* half-Heusler ZrNiBi(1 0 0), terminated by a half-occupied layer of Ni over ZrBi: r²SCAN out-of-plane displacement of outer nickel atoms (positive away from the slab centre) -0.51 Å